crystal; symmetry; method; result; measured
trigonal Ti2W; #164; r2SCAN meta-GGA; "density ρ 9.47 g/cm^3; decomposition energy ΔE_d (compound minus competing phases) 46 meV/atom; cohesive energy 5.77 eV/atom; Fermi-level density of states 1.02 per eV per atom"; -
trigonal NaLi6V8B18F2; #156; r2SCAN meta-GGA; "density ρ 3.49 g/cm^3; Fermi-level density of states 0.325 per eV per atom"; -
Sr7Pb2Nb2N6; C2; r2SCAN meta-GGA; "density ρ 5.34 g/cm^3; decomposition energy ΔE_d (compound minus competing phases) 52 meV/atom; cohesive energy 4.58 eV/atom"; -
rhombohedral CoAl3O6; #148; r2SCAN meta-GGA; "density ρ 4.60 g/cm^3; decomposition energy ΔE_d (compound minus competing phases) 26 meV/atom; cohesive energy 6.04 eV/atom"; -
orthorhombic NaAlGeO4; #33; r2SCAN meta-GGA; "density ρ 3.21 g/cm^3; decomposition energy ΔE_d (compound minus competing phases) 9 meV/atom; cohesive energy 5.27 eV/atom"; -
tetragonal MgVO2; #141; r²SCAN+U; "density ρ 4.58 g/cm^3; decomposition energy ΔE_d (compound minus competing phases) 9 meV/atom"; -
hexagonal Zr3TiGe5; #193; r2SCAN meta-GGA; "density ρ 6.99 g/cm^3; decomposition energy ΔE_d (compound minus competing phases) 161 meV/atom; cohesive energy 5.17 eV/atom; Fermi-level density of states 0.43 per eV per atom"; -
hexagonal RbSrLa(PO4)2; #172; r2SCAN meta-GGA; "density ρ 4.19 g/cm^3; decomposition energy ΔE_d (compound minus competing phases) -3 meV/atom; cohesive energy 5.85 eV/atom"; -
MnSeO4; R-3; r²SCAN+U+rVV10; "density ρ 4.14 g/cm^3; decomposition energy ΔE_d (compound minus competing phases) 177 meV/atom"; MnSeO4 (α, NiSO4 type, Cmcm): density = 4.311 g/cm³ (X-ray density)
V16AlSi14As17; Cmm2; r2SCAN meta-GGA; "density ρ 6.04 g/cm^3; decomposition energy ΔE_d (compound minus competing phases) 71 meV/atom; cohesive energy 4.44 eV/atom; Fermi-level density of states 0.16 per eV per atom"; -
tetragonal TlBaBiTeO6; #129; r2SCAN meta-GGA; "density ρ 8.33 g/cm^3; cohesive energy 4.19 eV/atom"; -
cubic Ni3ZnC; #221; r2SCAN meta-GGA; "density ρ 8.10 g/cm^3; decomposition energy ΔE_d (compound minus competing phases) 108 meV/atom; cohesive energy 4.66 eV/atom; Fermi-level density of states 0.89 per eV per atom"; -
Zr36In18N19; P3m1; r2SCAN meta-GGA; "density ρ 7.37 g/cm^3; decomposition energy ΔE_d (compound minus competing phases) 44 meV/atom; cohesive energy 5.85 eV/atom; Fermi-level density of states 0.37 per eV per atom"; -
monoclinic Na3ScCl6; #14; r²SCAN+rVV10; "density ρ 2.37 g/cm^3; decomposition energy ΔE_d (compound minus competing phases) -5 meV/atom; cohesive energy 3.85 eV/atom"; -
hexagonal MgNi3B2; #180; r2SCAN meta-GGA; "density ρ 6.26 g/cm^3; decomposition energy ΔE_d (compound minus competing phases) -118 meV/atom; cohesive energy 5.07 eV/atom; Fermi-level density of states 0.21 per eV per atom"; -
orthorhombic ScMoGa5Ge; #65; r2SCAN meta-GGA; "density ρ 7.34 g/cm^3; decomposition energy ΔE_d (compound minus competing phases) 138 meV/atom; cohesive energy 3.67 eV/atom; Fermi-level density of states 0.38 per eV per atom"; -
tetragonal LaAgSb2; #129; r2SCAN meta-GGA; "density ρ 7.56 g/cm^3; decomposition energy ΔE_d (compound minus competing phases) -60 meV/atom; cohesive energy 3.82 eV/atom; Fermi-level density of states 0.17 per eV per atom"; -
trigonal Ba2Sr3CaMg2Si4O16; #156; r²SCAN+rVV10; "density ρ 4.61 g/cm^3; decomposition energy ΔE_d (compound minus competing phases) 7 meV/atom; cohesive energy 6.22 eV/atom"; -
tetragonal InAl3N4; #121; r2SCAN meta-GGA; "density ρ 4.54 g/cm^3; decomposition energy ΔE_d (compound minus competing phases) 54 meV/atom; cohesive energy 5.24 eV/atom"; -
tetragonal Ti5Re3OsPd; #99; r2SCAN meta-GGA; "density ρ 12.09 g/cm^3; decomposition energy ΔE_d (compound minus competing phases) 10 meV/atom; cohesive energy 6.41 eV/atom; Fermi-level density of states 0.59 per eV per atom"; -
tetragonal ZrSb2; #140; r2SCAN meta-GGA; "density ρ 7.57 g/cm^3; decomposition energy ΔE_d (compound minus competing phases) 32 meV/atom; cohesive energy 4.18 eV/atom; Fermi-level density of states 0.13 per eV per atom"; -
rhombohedral Sc2TeS; #160; r²SCAN+rVV10; "density ρ 4.96 g/cm^3; decomposition energy ΔE_d (compound minus competing phases) 41 meV/atom; cohesive energy 5.26 eV/atom; Fermi-level density of states 0.12 per eV per atom"; -
trigonal HfAl4C4; #164; r2SCAN meta-GGA; "density ρ 5.30 g/cm^3; decomposition energy ΔE_d (compound minus competing phases) 15 meV/atom; cohesive energy 6.11 eV/atom"; -
orthorhombic Zr2Nb3AlGeSi2; #62; r2SCAN meta-GGA; "density ρ 6.59 g/cm^3; decomposition energy ΔE_d (compound minus competing phases) 21 meV/atom; cohesive energy 6.05 eV/atom; Fermi-level density of states 0.26 per eV per atom"; -